Computed values

* Cd1 Hg2 S1 Se2 in Cmc2_1, (100)-oriented surface, film thickness 19.2 Å: vdW-DF2 ionization potential 5.8 eV
* La6AgGa in I4/mmm, (100) surface, 5.3 Å film: HSEsol computed band gap 0.0 eV
* HfZr2TiN4 in P-6m2, (11-20) surface, 4.6 Å film: optB88-vdW (remark: doubtful: it includes the strain energy of another functional's geometry) surface energy 2.7 J/m²
* C9 Ca9 Se1 Te2 in P-62m: MGGAC onset of strong absorption (10 per μm) 2.481 eV, reflectance at 589 nm 21.01 %, refractive index at 589 nm 2.692, extinction coefficient at 589 nm 0.003, refractive index at 193 nm 2.242, extinction coefficient at 193 nm 1.253